Simulation summary

CrO(PO$_{4}$) (space group Pnma) by PBEsol with spin-orbit coupling in second variation (remark: hardly tested for such a crystal) => orbital moment of the most magnetic atom in PBEsol -0.014 μB